DFT results

Crystal & Space group & Case & Method & Remark & Result \\
\hline
PrOCl & P4/nmm & +3% biaxial strain in (001), no Poisson relaxation & SevenNet-0 (machine-learned potential) & - & energy relative to the unstrained cell 17.77 meV/atom; mean in-plane stress, positive in tension 4.588 GPa \\
GeSi4C5 & I-4 & -3% uniaxial strain along [110] & PET-MAD-S 1.6+D3(BJ) (machine-learned potential) & - & energy relative to the unstrained cell 10.88 meV/atom; uniaxial stress, positive in tension -11.01 GPa \\
Nb2W2S7Se & Pm & -3.6% uniaxial strain along [100] & PBE+D3(BJ) & - & energy relative to the unstrained cell 14.37 meV/atom; uniaxial stress, positive in tension -7.189 GPa \\
Pt$_{3}$S$_{2}$Se$_{4}$ & C2/m & -2.4% biaxial strain in (001), no Poisson relaxation & PET-MAD-S 1.6+D3(BJ) (machine-learned potential) & doubtful: it relaxed to a cell whose proportions differ from the given one's by over 8% & energy relative to the unstrained cell 14.60 meV/atom; mean in-plane stress, positive in tension -4.963 GPa \\